Calculated properties

| formula | case | method | remark | result |
|---|---|---|---|---|
| amorphous In-Ga-Zn-O (In:Ga:Zn = 1:2:1) | O atom (bonded to 1 In and 2 Ga; 2.67 Å from the defect) at an O vacancy holding one H (charge -1; as H on metal; the missing O was bonded to 1 In, 2 Ga and 1 Zn; nearest metals Ga at 1.6 Å, In at 1.8 Å, Ga at 2.1 Å, Zn at 2.6 Å and Zn at 3.6 Å) | DFT (r2SCAN) | such values missed their lab check; a learned potential made the glass; metals trap two of the electrons, and in HSE06 such forms are almost never as stable as charge +1 | electric quadrupole coupling constant C_Q of the O-17 nucleus 6.10 MHz; EFG asymmetry parameter η 0.40 |
| bare β-Ga2O3(010) | surface Ga atom (bonded to 3 O, and to O of the adsorbate; 0.1 Å below the adsorbate-free surface's top heavy atom; Ga-O 1.76 to 1.87 Å, Ga-adsorbate O 1.92 Å) beside reacted acetic acid (split into C2H3O2 (on Ga) and H (on O)), coverage 0.73 per nm² | PBEsol ΔSCF on r2SCAN+rVV10 geometries | its lab check passed, but had no case like this; the surface is metastable, as it has a lower form; its calibration, in a metal, may not carry over; other products may be lower | gallium 2p3/2 ionisation energy referred to the adsorbate-free surface's vacuum level after calibration against a single measured line 1122.84 eV |